First-principles data

* AgGa2AsSeS [C2221]: r²SCAN formation energy -0.52 eV/atom